CsBC3ClF9 in P213 / r2SCAN meta-GGA / m$_{e}$*: 6.60 m_e
BaMo(PO4)2 in P-3 / r2SCAN+U / m$_{e}$*: 9.30 m_e
CaZnSiO4·H2O in Cc / r2SCAN meta-GGA / m$_{e}$*: 0.50 m_e
InVSbF$_{6}$ in P3 / r2SCAN+U+rVV10 / m$_{e}$*: 0.82 m_e
Bi$_{2}$MnS$_{4}$ in Fd-3m / r2SCAN+rVV10 / m$_{e}$*: 0.56 m_e
SrCa$_{5}$Br$_{12}$ in C2/m / r2SCAN+rVV10 / m$_{e}$*: 0.97 m_e
Cs$_{2}$W(O$_{2}$)$_{4}$ in P2$_{1}$/c / r2SCAN meta-GGA / m$_{e}$*: 20.00 m_e
Li4PrEr3Te8 in R-3m / r2SCAN+rVV10 / m$_{e}$*: 0.43 m_e